First-principles data

compound	symmetry	case	functional	remark	result	lab value
LiInSe2	Pna21	-	PBE	-	calculated electronic band gap 1.63 eV	band gap 2.86 eV
BaPbHf2O6	P4/mmm	at 10 GPa	rSCAN	-	cell volume per atom 13.4 Å^3/atom	-
NbReS4	-	two-dimensional (2D) nanosheet, +4.8% biaxial strain in its plane	HSE06@PBE	-	ionization potential 5.69 eV	-
Ta2O5	Cmmm	+2% uniaxial strain along [010]	PBE	without LO-TO splitting	highest-frequency Γ mode without LO–TO splitting 803 1/cm	-
Pb3SSe2	Immm	-	PET-OMat-S (machine-learned potential)	-	E_f -0.56 eV/atom	-
SiGe	Pm	-	PBEsol	-	shortest center-to-vertex distance in the Si coordination polyhedron 2.358 Å; distance from Si to its farthest first-shell neighbor 2.416 Å	-
low quartz (SiO2)	-	+3% biaxial strain in the (0001) plane	PBEsol+D3(BJ)-ATM	-	calculated electronic band gap 5.66 eV	unstrained SiO2 (quartz, P3121): band gap 9.0 eV (approximate)
MoReSe4	-	two-dimensional (2D) nanosheet	revPBE	-	calculated electronic band gap 0.00 eV	-